Simulation summary

a Σ11(113) grain boundary in Cu with its roomy atom taken out and its tight atom taken out by PET-MAD (a learned potential) -> segregation energy normalised per defect -1.19 eV, grain boundary energy per unit area 0.344 J/m^2, grain boundary expansion 0.150 Å
S for Si in plane 2 (site 4, with 2 Ti and 4 Si as neighbours) at a contact of amorphous Ti0.50Si0.50 on Si, sample 6 by r²SCAN (VASP, relaxed) -> energy of segregation from the bulk -0.934 eV, ΦBn shift -0.247 eV, ΔV on dopant incorporation 8.76 Å3
insertion reaction of Al(CH₃) with the H₃Si–SiH₃ σ bond by ωB97M-V (PySCF, def2-TZVPD) -> insertion barrier height 89.51 kJ mol⁻¹, overall reaction energy -100.85 kJ mol⁻¹, singlet–triplet splitting of the attacking species 223.58 kJ mol⁻¹
oxygen on a monolayer of Ru on Pt(111), after 3 L of O2 at 350 K by kinetic Monte Carlo on the mean of r²SCAN and BEEF-vdW -> O coverage 0.29 ML
insertion reaction of AlH with the H₃Si–OH σ bond by OrbMol (a learned potential, on PBE0 structures) -> binding energy of the pre-reaction complex 34.71 kJ mol⁻¹, insertion barrier height 38.47 kJ mol⁻¹, overall reaction energy -152.79 kJ mol⁻¹
Se substituting for Ge in the amorphous layer at the Ti₀.₅₀(Si,Ge)0.50/Si₀.₅Ge₀.₅ interface (site 1, coordinated by 4 Ti, 2 Ge and 1 Si, sample 22) by r2SCAN -> ΔV on dopant incorporation 3.45 Å3, post-dopant-removal residual energy 0.0017 eV, size of the volume change retained after the dopant is taken out 0.19 Å3
Σ3(112) Mo grain boundary with two vacancies (large-volume site and compressed site, 4-fold supercell) by r2SCAN -> segregation energy normalised per defect -0.374 eV, grain boundary energy per unit area 2.43 J/m^2, grain boundary expansion 0.560 Å, specific grain boundary resistance 0.8781 fΩ m²
a Σ17(223) grain boundary in Cu with Si in hole 1 and Si in hole 2 and its roomy atom taken out by r²SCAN (our DFT code, relaxing) -> segregation energy normalised per defect -0.38 eV, grain boundary energy per unit area 0.73 J/m^2, grain boundary expansion 1.05 Å, specific grain boundary resistance 0.4906 fΩ m²
a-Co₀.₅₀Si₀.₅₀/Si interface model 2 with Sb_Si in plane 2 (site 1, 4 Si in the first shell) by r²SCAN (VASP, relaxed) -> energy of segregation from the bulk -0.964 eV, ΦBn shift -0.344 eV, ΔV on dopant incorporation 7.97 Å3
Se hopping along Si⁴⁺-O-Si⁴⁺ in amorphous SiO2, model B (across 16: Si-O-Si 130°) at -2.1% strain by PET-MAD (a learned potential) -> energy change ΔE of the diffusion jump 0.0761 eV, migration barrier Em 0.97 eV
O adlayer on a monolayer Ir film on Os(0001) under an imposed strain of -3% by r²SCAN (VASP, free layers: 2, k points: 12, layers: 4, spin orbit: False) -> O adatom adsorption energy (1/4 ML) -1.49 eV, differential O chemisorption energy (1/4 → 1/2 ML) -1.20 eV, work function at 1/4 ML relative to the clean surface 0.47 eV, ω⊥ of adsorbed O at θ = 1/4 ML 520 cm-1
(11-22) grain boundary in ruthenium doped substitutionally with sulfur at the site of small local atomic volume by PET-MAD (a learned potential) -> segregation energy normalised per defect 0.158 eV, grain boundary energy per unit area 0.642 J/m^2, grain boundary expansion 0.737 Å
Σ5(310) GB in Mo with interstitial S at site 1 and substitutional S at the expanded site by PET-MAD (a learned potential) -> segregation energy normalised per defect -1.94 eV, grain boundary energy per unit area -2.31 J/m^2, grain boundary expansion 1.83 Å
O on the Ru(0001)-supported Ni monolayer with an interlayer of Pd (slab strained by -2.5%) by PET-MAD (a learned potential) -> O adatom adsorption energy (1/4 ML) -4.19 eV, differential O chemisorption energy (1/4 → 1/2 ML) -3.49 eV, differential O adsorption energy from 1/2 to 1 ML -1.90 eV, ω⊥ of adsorbed O at θ = 1/4 ML 451 cm-1
Σ5(310) rhodium grain boundary with the atom at its most crowded site removed by LDA (SIESTA, on a learned potential's structure, single-ζ) -> specific grain boundary resistance 0.6648 fΩ m²
Mo Σ3(112) GB + C (interstitial, site 1) by LDA (CP2K, on a learned potential's structure) -> specific grain boundary resistance 0.9992 fΩ m²
Ga for Si in plane 1 (site 1, with 1 Ge and 3 Si as neighbours) at a contact of amorphous Ti0.33(Si,Ge)0.67 on Si0.5Ge0.5, sample 3 by r²SCAN (our DFT code, unrelaxed) -> energy of segregation from the bulk -0.159 eV, ΦBn shift 0.436 eV
Sb_Si at the a-Ti₀.₅₀Si₀.₅₀/Si interface (wide sample 6, layer 1, site 5, nearest neighbors: 1 Ti, 4 Si) by r²SCAN (VASP, relaxed, force limit: 0.01) -> energy of segregation from the bulk -0.535 eV, ΦBn shift -0.0821 eV, ΔV on dopant incorporation 7.99 Å3
H2(HO)Si-OH by MP2 (Psi4, basis: jun-cc-pV(Q+d)Z) -> bond energy E(Si–O) 5.960 eV, energy of reaction with atomic F -1.225 eV
Ge diffusion step along O-Si⁴⁺-O (site 9, θ(Si-O-Si) = 118°, 126°) in an amorphous SiO₂ network with a VO defect by r²SCAN (CP2K, on a learned potential's structure) -> energy change ΔE of the diffusion jump -1.07 eV, migration barrier Em 0 eV
arsenic replacing silicon at site 1 (surrounded by 3 Ge and 1 Si) in atomic layer 5 of sample 13 of an amorphous Ti₀.₅₀(Si,Ge)0.50 contact on Si₀.₅Ge₀.₅ by r²SCAN (VASP, relaxed) -> energy of segregation from the bulk -0.543 eV, ΦBn shift -0.835 eV, ΔV on dopant incorporation 4.36 Å3
Ru (11-23) GB containing a vacancy at its loose site by LDA (SIESTA, unrelaxed, basis: double-ζ polarised) -> specific grain boundary resistance 0.6593 fΩ m²
S-decorated Σ7(123) GB in W (interstitial position 1) by PET-MAD (a learned potential) -> segregation energy normalised per defect -3.48 eV, grain boundary expansion 0.723 Å
a-Ni₀.₅₀Si₀.₅₀/Si interface model 3 with C_Si in plane 3 (site 1, 4 Si in the first shell) by r²SCAN (VASP, relaxed) -> energy of segregation from the bulk -0.235 eV, ΦBn shift -0.017 eV, ΔV on dopant incorporation -17.7 Å3
O on the Re(0001)-supported Zn monolayer with an interlayer of Os (slab strained by +4.3%) by the mean of r²SCAN and BEEF-vdW -> O adatom adsorption energy (1/4 ML) -2.41 eV, differential O chemisorption energy (1/4 → 1/2 ML) -2.12 eV, differential O adsorption energy from 1/2 to 1 ML -0.228 eV, energy of interchanging the first and second layers of the O-covered surface 0.95 eV atom⁻¹
a-Ti₀.₅₀Ge₀.₅₀/Ge interface model 4 with In_Ge in plane 1 (site 3, 4 Ge in the first shell) by a tunnelling model on HSE06 + spin-orbit coupling -> log₁₀[ρc/(Ω cm²)] -9.29
As hopping along O-Si⁴⁺-O at a Si(111)/SiO2 interface, model D (around 24: Si-O-Si 145° and 134°) by HSE06 -> formation energy (reference: atom in c-Si) 3.35 eV, energy change ΔE of the diffusion jump 1.13 eV
a Σ9(114) grain boundary in Cu with O in hole 1 by r2SCAN -> segregation energy normalised per defect -0.718 eV, grain boundary energy per unit area 0.308 J/m^2, grain boundary expansion 0.486 Å, specific grain boundary resistance 0.4194 fΩ m²
loss of CF₂ from H₂FSi–CF₃ by OrbMol (a learned potential, on PBE0 structures) -> activation barrier 1.217 eV, reaction energy 0.540 eV
O* on strained Os(0001) (ε = -1%) by the mean of r²SCAN and BEEF-vdW -> O adatom adsorption energy (1/4 ML) -2.47 eV, work function at 1/4 ML relative to the clean surface 0.02 eV, energy of interchanging the first and second layers of the O-covered surface 0.00 eV atom⁻¹
Σ5(210) grain boundary in copper with carbon occupying interstice 1 and sulfur replacing the host atom at the spacious site by LDA (SIESTA, on a learned potential's structure, single-ζ) -> specific grain boundary resistance 1.031 fΩ m²
Cu Σ11(113) with S_Cu at the tight GB site by PET-MAD (a learned potential) -> segregation energy normalised per defect 0.145 eV, grain boundary energy per unit area 0.564 J/m^2, grain boundary expansion 1.61 Å